HSE06 on r2SCAN geometries run on a-InGaZnO4 obtained at a quenching rate of 3 K ps⁻¹, O atom (bonded to 2 In, 1 Ga and 1 Zn; 3.08 Å from the defect) at an O vacancy holding one H (charge +1; as H on metal; the missing O was bonded to 1 In, 1 Ga and 1 Zn; nearest metals In at 1.7 Å, Ga at 2.1 Å, Zn at 2.2 Å, Zn at 2.8 Å and Ga at 3.0 Å) (remark: such values missed their lab check; a learned potential made the glass) finished: quadrupole coupling C_Q of ¹⁷O = -1.96 MHz